## gaseous BH(AsH3), name: (arsine)hydridoboron
CCSD(T)//ωB97X-D3(BJ) results
remark: not checked against measurements; a ground state's spin is unsure; a species has a lower, rearranged form; spin-contaminated; the neutral has a lower form
vertical electron affinity EA_v: 0.23 eV

## gaseous V(NMe2)2, name: bis(dimethylamido)vanadium
B2GP-PLYP-D3(BJ)//ωB97X-D3(BJ) results
remark: not checked against measurements
vertical electron affinity EA_v: -0.04 eV

## gaseous AlF2Cl, name: chlorodifluoroaluminium
PBE0-D3(BJ)//ωB97X-D3(BJ) results
remark: not checked against measurements
vertical electron affinity EA_v: 0.27 eV
EA (adiabatic): 1.21 eV
vertical electron detachment energy of the anion: 2.44 eV

## gaseous Ru(O2CH), name: (formato)ruthenium
B2GP-PLYP-D3(BJ)//ωB97X-D3(BJ) results
remark: not checked against measurements; not a one-electron transition, so may not be a spectrum's first strong band
vertical electron affinity EA_v: 0.97 eV
vertical electron detachment energy of the anion: 1.33 eV

## gaseous Mo(CO)(N2), name: carbonyl(dinitrogen)molybdenum
CCSD(T)//ωB97X-D3(BJ) results
remark: not checked against measurements; a ground state's spin is unsure; spin-contaminated
vertical electron affinity EA_v: 0.81 eV

## gaseous TaO2I, name: iododioxotantalum
PBE0-D3(BJ)//ωB97X-D3(BJ) results
remark: not checked against measurements; probably a little low, as the bonds to iodine come out too short
vertical electron affinity EA_v: 2.62 eV
vertical electron detachment energy of the anion: 2.98 eV

## gaseous Ni(O2CH), name: (formato)nickel
ωB97M-V//ωB97X-D3(BJ) results
remark: not checked against measurements; the double hybrid and the other functionals disagree
vertical electron affinity EA_v: 0.73 eV

## gaseous NiOI, name: iodooxonickel
CCSD(T)//ωB97X-D3(BJ) results
remark: not checked against measurements; probably a little low, as the bonds to iodine come out too short
vertical electron affinity EA_v: 3.62 eV
vertical electron detachment energy of the anion: 3.68 eV

## gaseous OsH, name: osmium monohydride
B2GP-PLYP-D3(BJ)//ωB97X-D3(BJ) results
remark: not checked against measurements; spin-contaminated
vertical electron affinity EA_v: 0.75 eV

## gaseous CoF(CO)3, name: tricarbonylfluorocobalt
B2GP-PLYP-D3(BJ)//ωB97X-D3(BJ) results
remark: not checked against measurements; the double hybrid and the other functionals disagree; a ground state's spin is unsure; spin-contaminated
vertical electron affinity EA_v: -0.04 eV

## gaseous SnI, name: tin monoiodide
CCSD(T)//ωB97X-D3(BJ) results
remark: not checked against measurements; probably a little low, as the bonds to iodine come out too short
vertical electron affinity EA_v: 1.34 eV
vertical electron detachment energy of the anion: 1.55 eV

## gaseous Cu(OAc), name: (acetato)copper
PBE0-D3(BJ)//ωB97X-D3(BJ) results
remark: not checked against measurements
vertical electron affinity EA_v: 0.89 eV
adiabatic EA (anion rearranges during geometry optimization): 1.18 eV
E(neutral) − E(anion) at the rearranged anion geometry: 1.97 eV

## gaseous TaOI2, name: diiodooxotantalum
CCSD(T)//ωB97X-D3(BJ) results
remark: not checked against measurements; probably a little low, as the bonds to iodine come out too short
vertical electron affinity EA_v: 1.90 eV

## gaseous MoO2Cl(OEt), name: chloro(ethoxo)dioxomolybdenum
B2GP-PLYP-D3(BJ)//ωB97X-D3(BJ) results
remark: not checked against measurements
vertical electron affinity EA_v: 0.61 eV
EA (adiabatic): 1.67 eV
vertical electron detachment energy of the anion: 2.25 eV

## gaseous B2Cl4, name: diboron tetrachloride
CCSD(T)//ωB97X-D3(BJ) results
remark: not checked against measurements
vertical electron affinity EA_v: 0.19 eV
vertical electron detachment energy of the anion: 2.22 eV

## gaseous OsI4, name: osmium tetraiodide
r2SCAN-D4//ωB97X-D3(BJ) results
remark: not checked against measurements; probably a little low, as the bonds to iodine come out too short
vertical electron affinity EA_v: 2.51 eV
vertical electron detachment energy of the anion: 3.61 eV

## gaseous RuCl3Br, name: bromotrichlororuthenium
B2GP-PLYP-D3(BJ)//ωB97X-D3(BJ) results
remark: not checked against measurements; a ground state's spin is unsure; spin-contaminated
vertical electron affinity EA_v: 2.71 eV

## gaseous Pd(allyl), name: (allyl)palladium
B2GP-PLYP-D3(BJ)//ωB97X-D3(BJ) results
remark: not checked against measurements; lacks the spin-orbit correction
vertical electron affinity EA_v: 0.33 eV

## gaseous SiHI, name: iodosilylene
r2SCAN-D4//ωB97X-D3(BJ) results
remark: not checked against measurements
vertical electron affinity EA_v: 1.48 eV
EA (adiabatic): 1.68 eV
vertical electron detachment energy of the anion: 1.73 eV

## gaseous InHI, name: hydridoiodoindium
ωB97M-V//ωB97X-D3(BJ) results
remark: not checked against measurements; probably a little low, as the bonds to iodine come out too short
vertical electron affinity EA_v: 1.74 eV
vertical electron detachment energy of the anion: 2.60 eV

## gaseous CFCl2I, name: dichlorofluoroiodomethane
r2SCAN-D4//ωB97X-D3(BJ) results
remark: not checked against measurements
vertical electron affinity EA_v: 0.66 eV
EA (adiabatic): 1.85 eV
vertical electron detachment energy of the anion: 2.72 eV

## gaseous TaCl4I, name: tetrachloroiodotantalum
PBE0-D3(BJ)//ωB97X-D3(BJ) results
remark: not checked against measurements; probably a little low, as the bonds to iodine come out too short
vertical electron affinity EA_v: 2.36 eV
vertical electron detachment energy of the anion: 2.89 eV

## gaseous CuF(NH2), name: amidofluorocopper
PBE0-D3(BJ)//ωB97X-D3(BJ) results
remark: not checked against measurements; the double hybrid and the other functionals disagree
vertical electron affinity EA_v: 2.02 eV
EA (adiabatic): 2.17 eV
vertical electron detachment energy of the anion: 2.62 eV

## gaseous B(CF3)Cl2, name: dichloro(trifluoromethyl)borane
r2SCAN-D4//ωB97X-D3(BJ) results
remark: not checked against measurements
vertical electron affinity EA_v: 0.63 eV
EA (adiabatic): 1.24 eV
vertical electron detachment energy of the anion: 2.13 eV

## gaseous SnH2I2, name: dihydridodiiodotin
ωB97M-V//ωB97X-D3(BJ) results
remark: not checked against measurements; probably a little low, as the bonds to iodine come out too short
vertical electron affinity EA_v: 0.34 eV
vertical electron detachment energy of the anion: 2.88 eV

## gaseous NiBr, name: nickel monobromide
B2GP-PLYP-D3(BJ)//ωB97X-D3(BJ) results
remark: not checked against measurements; the double hybrid and the other functionals disagree
vertical electron affinity EA_v: 0.53 eV

## gaseous RuO2F2, name: difluorodioxoruthenium
B2GP-PLYP-D3(BJ)//ωB97X-D3(BJ) results
remark: not checked against measurements
vertical electron affinity EA_v: 2.34 eV
EA (adiabatic): 3.02 eV
vertical electron detachment energy of the anion: 2.96 eV

## gaseous Co(CO)3, name: tricarbonylcobalt
ωB97M-V//ωB97X-D3(BJ) results
remark: not checked against measurements; unsure, as CCSD(T) disagrees; the double hybrid and the other functionals disagree
vertical electron affinity EA_v: 0.94 eV
EA (adiabatic): 1.27 eV
vertical electron detachment energy of the anion: 1.77 eV

## gaseous SiFBr, name: bromofluorosilylene
B2GP-PLYP-D3(BJ)//ωB97X-D3(BJ) results
remark: not checked against measurements
vertical electron affinity EA_v: 0.67 eV
EA (adiabatic): 0.92 eV
vertical electron detachment energy of the anion: 1.14 eV

## gaseous GeBrI3, name: bromotriiodogermane
CCSD(T)//ωB97X-D3(BJ) results
remark: not checked against measurements; probably a little low, as the bonds to iodine come out too short
vertical electron affinity EA_v: 1.60 eV
vertical electron detachment energy of the anion: 2.92 eV

## gaseous Si2Br6, name: hexabromodisilane
PBE0-D3(BJ)//ωB97X-D3(BJ) results
remark: not checked against measurements
vertical electron affinity EA_v: 0.34 eV
EA (adiabatic): 1.62 eV
vertical electron detachment energy of the anion: 2.89 eV

## gaseous TiBr3, name: titanium tribromide
ωB97M-V//ωB97X-D3(BJ) results
remark: not checked against measurements
vertical electron affinity EA_v: 1.99 eV
EA (adiabatic): 2.45 eV
vertical electron detachment energy of the anion: 2.87 eV